Simulation summary

Tl₄Au₆Se₅ (P31m, No. 157) by DFT-HSE06 => calculated least direct gap 1.52 eV, calculated band gap with spin-orbit coupling 1.17 eV
HfZrSe₄ (P2/m, No. 10) by DFT-HSE06 => calculated least direct gap 1.22 eV
MgSb2S4 (C2/m) by DFT-HSE06 => calculated least direct gap 2.49 eV, calculated band gap with spin-orbit coupling 2.06 eV
BPH (Cm, No. 8) by HSEsol => calculated least direct gap 2.78 eV, density 2.13 g/cm³, energy above competing phases 45 meV/atom
Ba₂Si₃O₈ (P2₁, No. 4) by DFT-HSE06 => calculated least direct gap 6.28 eV
Cu₂SiSe₃ (Cc, No. 9) by DFT-HSE06 => calculated least direct gap 1.45 eV, calculated band gap with spin-orbit coupling 1.41 eV
SrBe₄O₅ (C2, No. 5) by DFT-HSE06 => calculated least direct gap 6.19 eV
Zn2GeSiAs4 (I-4) by r2SCANh => calculated least direct gap 1.61 eV, calculated band gap with spin-orbit coupling 1.41 eV, density 5.04 g/cm³, energy above competing phases 0 meV/atom